{"formula": "fluorinated m-HfO2(-111) with 18.3 F/nm²", "case": "ligand transfer F* + SiCl4 → Cl* + SiFCl3, which hands Cl to a top Hf atom (originally bonded to 5 F and 3 O), 1.31 nm² supercell", "xc": "r2SCAN+rVV10", "remark": "the starting site has a lower form; the surface is metastable, as it has a lower form", "difference in zero-point energy between the transition state and the adsorbed state (TS minus adsorbed) [eV]": 0.01, "ZPE correction to the transition-state energy (vs. separated reactants) [eV]": 0.02, "zero-point correction to the adsorption energy before reaction [eV]": 0.01}
{"formula": "amorphous SiO2 with 4.1 OH per nm²", "case": "etch step (*O)2Si(OH)2 + HF(g) → (*O)SiF(OH)2 + *OH (HF breaking the Si-O back bond; once the site has reacted with 1 H2O), at the Si that starts bonded to O at 1.61, O at 1.63, O at 1.63 and O at 1.63 Å, whose 1.63 Å bond breaks, 1.45 nm² cell", "xc": "r2SCAN+rVV10", "remark": "one patch of a glass that a learned potential made; one site of one small amorphous model; the surface is metastable, as it has a lower form", "zero-point energy term ΔZPE in the reaction barrier from the adsorbed state [eV]": -0.03, "zero-point energy correction to the TS energy with respect to the isolated reactants [eV]": 0.05, "ZPE correction to the reactant adsorption energy [eV]": 0.08, "zero-point vibrational energy (ZPVE) contribution to the reaction energy from isolated reactants to product [eV]": 0.07}